Calculated properties

r2SCAN+rVV10 run on MnTe(10-10) covered by ZrN(100) (remark: this method failed a lab check: work of separation) finished: work of separation = 0.868 J/m²
r2SCAN+rVV10 with HSE06 band edges run on BaO2H2(001) deposited on CuInS2(101) finished: valence offset (film less substrate) = -1.70 eV, conduction offset (film less substrate) = 3.59 eV
r2SCAN+rVV10 with HSE06 band edges run on Ag(111) coating on B-type pentoxide-type Ta2O5(100) finished: electron barrier = 0.467 eV
r2SCAN+rVV10 run on Au(111) covered by Ta5Si3(110) finished: work of separation = 3.57 J/m², shortest distance across = 2.46 Å, contact potential = -1.05 eV